When the reaction O-H* + Mo(NtBu)2(NMe2)2 → O-Mo(NtBu)(NHtBu)(NMe2)2* (Mo(NtBu)2(NMe2)2 = bis(tert-butylimido)bis(dimethylamido)molybdenum) on β-Si3N4(0001) with 6.0 × 10¹⁴ cm⁻² OH and 6.0 × 10¹⁴ cm⁻² NH (simulation cell cross-section 1.50 nm²) is calculated with r²SCAN+rVV10 (remark: not checked against measurements; the slab has a lower form), the E(adsorbed products) − E(separated reactants) is -1.30 eV.
We ran r²SCAN+rVV10 on a reorganized form of the bare monoclinic HfO2 (001) facet after removal of 5.7 O/nm² and addition of 2 Br in place of each (1.05 nm^2 surface supercell) (remark: a rebuilt layer, which a real surface needn't reach; from a provisional projection) and found that its mean ICOHP of the intact Hf–O back bonds before modification, for surface Hf bonded to 2 Br of the added atoms is -4.54 eV and its final-state average ICOHP of the unbroken back bonds to O of surface Hf atoms having 2 added Br neighbours is -5.30 eV.
We ran transition-state theory on HSE06-D3(BJ)//r²SCAN+rVV10 on tetrakis(dimethylamido)zirconium adsorbed on a full inhibitor layer of bis(dimethylamino)dimethylsilane (bound by SiMe2(NMe2)2 + H* → SiC4H12N* + C2H7N; 2.1 per nm²), less one molecule per cell, on amorphous SiO2 with 4.1 OH per nm² (1.45 nm² cell) (remark: not checked against measurements; one patch of a glass that a learned potential made; the reference layer relaxed to a lower form; the slab has a lower form; with estimated vibrations) and found that its Arrhenius parameter E_a of molecular desorption at 250 °C is 0.81 eV, its common logarithm of k_des in s⁻¹ for the molecularly adsorbed species leaving intact at 150 °C is 9.3, its common logarithm of k_des in s⁻¹ for the molecularly adsorbed species leaving intact at 250 °C is 11.2 and its common logarithm of k_des in s⁻¹ for the molecularly adsorbed species leaving intact at 350 °C is 12.4.
We ran scalar-relativistic r²SCAN on a single gas-phase pair of neutral Kr and Ba atoms (lowest-energy electronic solution found) and found that its energy gap between the two lowest electronic configurations found at 1.8 Å is 0.47 eV, its energy gap between the two lowest electronic configurations found at 2 Å is 0.58 eV, its energy gap between the two lowest electronic configurations found at 2.2 Å is 0.57 eV, its energy gap between the two lowest electronic configurations found at 2.4 Å is 0.53 eV, its energy gap between the two lowest electronic configurations found at 2.6 Å is 0.48 eV and its energy gap between the two lowest electronic configurations found at 2.8 Å is 0.45 eV.
We ran LAK ΔSCF on r²SCAN geometries on an In atom (neighbours O at 2.10, 2.11, 2.16, 2.17 and 2.22 Å; nearest metal In at 3.15 Å; 2.14 Å from the defect) at an O vacancy (charge +2; the missing O was bonded to 4 In; nearest metals In at 2.1 Å, In at 2.5 Å, In at 2.6 Å, In at 2.7 Å and Zn at 3.6 Å) in In-Ga-Zn oxide (amorphous, 2:1:1 metal atomic ratio) (remark: not checked against measurements; a learned potential made the glass; without the cell's charged background, about 0.2 eV higher per unit of positive charge) and found that its In 3d binding energy relative to the average for indium in the defect-free film is 0.51 eV.
When the gas-phase reaction Co(MeCp)2 → Co(MeCp) + MeCp is calculated with ωB97M(2)//PBE0-D3(BJ) (remark: not checked against measurements; far from the other functionals; a ground state's spin is unsure), the bond dissociation enthalpy, ΔH_298 is 466.1 kJ mol⁻¹.
When a C atom (bonded to 3 H and C) of intact adsorbed MeCHO on bare Ru(0001) (coverage 0.99 per nm²) is calculated with r²SCAN ΔSCF on r²SCAN+rVV10 geometries (remark: not checked against measurements; at best metastable, as a reacted form is lower), the core-level C 1s binding-energy shift (relative to C bonded to 3 H and C in gaseous MeCHO, after adding the adsorbate-free surface's work function) is -1.89 eV, the initial-state part of the C 1s shift (relative to C bonded to 3 H and C in gaseous MeCHO, after adding the adsorbate-free surface's work function) is 0.69 eV and the final-state (screening) part of the C 1s shift (relative to C bonded to 3 H and C in gaseous MeCHO, after adding the adsorbate-free surface's work function) is -2.58 eV.
We ran HSE06 on r²SCAN geometries on an O atom (bonded to 1 In and 3 Zn at 1.96 to 2.07 Å) in amorphous indium-zinc oxide (1:3 In:Zn) (defect-free, melt-quenched sample 4) (remark: such values missed their lab check; a learned potential made the glass) and found that its ¹⁷O NMR quadrupolar coupling parameter C_Q is 2.54 MHz.
When an O atom (bonded to 1 In, 1 Ga and 1 Zn; 3.60 Å from the defect) at interstitial H (charge +1; as a hydroxyl; nearest metals Ga at 2.4 Å, Zn at 2.5 Å, Zn at 2.7 Å, Zn at 2.7 Å and Zn at 3.2 Å) in amorphous InGaZnO4 of low density (4.75 g/cm³) is calculated with HSE06 on r²SCAN geometries (remark: such values missed their lab check; a learned potential made the glass), the ¹⁷O NMR quadrupolar coupling parameter C_Q is 4.37 MHz.
When the reaction chain-C6* → CCCCC* + C* on Co/Si-terminated CoSi(100) (chain-C6: a chain of bare carbon atoms) is calculated with RPBE//rev-vdW-DF2 (remark: not checked against measurements; the surface itself rearranges), the reaction energy at infinite separation of the adsorbed species is 1.62 eV.
We ran r²SCAN+rVV10 on a surface N atom (bonded to 2 H and 2 Si; donating an H bond to N, donating an H bond to O; 2.1 Å below the adsorbate-free surface's top heavy atom) beside reacted hexafluoroacetylacetone (enol) (split into C5HF6O2 (with no bond to the surface) and H (on N)) on amorphous Si2N2O with 1.7 NH2, 3.4 OH and 3.4 NH per nm² (coverage 0.85 per nm²) (remark: one small patch, and a learned potential made the glass; the surface is metastable, as it has a lower form; other products may be lower) and found that its minimum N–H bond length is 1.03 Å, its N-H bond length (max) is 1.07 Å, its minimum N–Si bond length is 1.78 Å, its N-Si bond length (max) is 1.79 Å, its H-to-acceptor separation in the H bond donated to nitrogen is 2.13 Å and its H-to-acceptor separation in the H bond donated to oxygen is 1.60 Å.
We ran r2SCAN on C on O's site next to Mg on Ga's site in beta-Ga2O3 (C2/m) (charge +2, at a 6-fold site of Ga and a 3-fold site of O, C1 symmetry, local vibrational mode: the highest of 2, mainly a stretch of O-C) (remark: its lab check passed, but had no case like this) and found that its ω_harm is 1094 cm-1, its harmonic frequency with ¹³C substituted for ¹²C at the defect C atom is 1066 cm-1 and its harmonic vibrational frequency with ¹⁸O substituted for ¹⁶O at an O site 1.38 Å from the defect C atom is 1078 cm-1.
When cubic Laves phase YNi2 (r2SCAN-optimized geometry) is calculated with PBEsol, the average Fermi velocity is 3.82 ×10⁵ m/s.
We ran r2SCAN on the point defect O_i in titanium trialuminide (I4/mmm, #139) (in equilibrium with O2 at 1 bar, compound phases excluded) (remark: not checked against measurements; beyond the dilute limit, so only a formal value) and found that its base-10 logarithm of the solid solubility of oxygen at 100 °C in atoms per matrix atom is 26.0, its base-10 logarithm of the solid solubility of oxygen at 400 °C in atoms per matrix atom is 12.6 and its base-10 logarithm of the solid solubility of oxygen at 800 °C in atoms per matrix atom is 6.5.
We ran r²SCAN on r²SCAN+rVV10 geometries on an N atom (bonded to H and 2 C) of gaseous pyrrole (molecule in vacuo) and found that its ground-state partial charge on N from Bader analysis is -1.34 e and its net Bader charge of the core-ionized nitrogen atom, core-hole charge included is -1.22 e.
We ran r²SCAN+rVV10//rev-vdW-DF2 on star-C4 adsorbed on Ni/Si-terminated NiSi(111) (star-C4: three bare carbon atoms around a fourth) (remark: the same calculation in rev-vdW-DF2 missed its lab check; the surface itself rearranges) and found that its formation energy relative to CH4(g) and H2(g) is 8.66 eV.
We ran RPBE//rev-vdW-DF2 on cyclo-CH(CH3)CH2CH2CH2CH2 adsorbed on Rh(111) (remark: the same calculation in rev-vdW-DF2 missed its lab check) and found that its ΔE_ads (negative for stable adsorption) is 0.36 eV and its formation energy relative to CH4(g) and H2(g) is 5.22 eV.
When an O atom (bonded to 1 Ga and 3 Zn; 3.47 Å from the defect) at an O vacancy holding two H (charge 0; as two H on metals; the missing O was bonded to 2 In, 1 Ga and 1 Zn; nearest metals In at 2.1 Å, In at 2.1 Å, Ga at 2.3 Å, Zn at 2.8 Å and Ga at 3.3 Å) in In-Ga-Zn oxide (amorphous, 3:1:2 metal atomic ratio) is calculated with r2SCAN (remark: not checked against measurements; a learned potential made the glass; includes a lasting rearrangement of the glass; with the core hole its sign may differ), the O 1s BE shift (initial state only) vs. mean O BE of the defect-free film is 0.10 eV and the initial-state contribution to the O 1s binding energy shift, referenced to the same atom with no defect present is 0.23 eV.
When an isolated pair of neutral Zn and Ag atoms (lowest electronic state found, relative to the separate atoms) is calculated with scalar-relativistic CCSD(T) (remark: not checked against measurements), the interaction potential at an internuclear distance of 0.9 Å is 246.0 eV, the interaction potential at an internuclear distance of 1 Å is 157.7 eV, the interaction potential at an internuclear distance of 1.1 Å is 101.5 eV, the interaction potential at an internuclear distance of 1.2 Å is 64.10 eV, the interaction potential at an internuclear distance of 1.3 Å is 40.37 eV and the interaction potential at an internuclear distance of 1.4 Å is 25.44 eV.
When vacancy-compensated Zn-doped wurtzite GaN (Zn on 18.8% of cation sites, vacancies on 6.25% of N sites) (unstressed, one Ga39Zn9N45 SQS, uniform polarity inversion across the flat-layer hexagonal state) is calculated with LDA (remark: the same calculation in r2SCAN+rVV10 missed its lab check; real films switch at far lower fields), the intrinsic coercive field for forward switching, from the steepest slope of the energy path is 40.4 MV/cm and the backward-switching intrinsic E_c, from the steepest gradient of the energy–polarization path is 39.1 MV/cm.
We ran PBE0-D3(BJ)//ωB97X-D3(BJ) on HfH2⁻ formation by electron attachment to gas-phase Hf(O)H2 with loss of a neutral oxygen atom (remark: not checked against measurements) and found that its reaction threshold energy from thermochemistry at 0 K is 7.19 eV.
When the gas-phase dissociation Mg(EtCp)⁺ → Mg + EtCp⁺ is calculated with ωB97M-V//ωB97X-D3(BJ) (remark: not checked against measurements; unsure, as CCSD(T) disagrees; a ground state's spin is unsure), the dissociation energy D_0 is 3.25 eV.
We ran DD-r²SCAN on the point defect V_Si in zircon (ZrSiO4) (charge-state-specific ground-state geometry) (remark: a doubtful state; not checked against measurements) and found that its charge-state -1 relaxation volume, Fermi level pinned to the valence band edge is 4.1 Å³ and its relaxation volume at charge -1, Fermi level at the bottom of the conduction band is -0.2 Å³.
We ran LDA on (Lu, Ta) co-doped monoclinic Hf0.5Zr0.5O2 (P21/c) with 12.5% Lu and 12.5% Ta on the cation sites (fully relaxed, single Hf12Zr12Lu4Ta4O64 SQS) (remark: not checked against measurements) and found that its shortest edge length of the pseudo-cubic unit cell is 5.064 Å, its intermediate pseudocubic lattice parameter is 5.166 Å and its long-axis lattice parameter of the pseudocubic cell is 5.220 Å.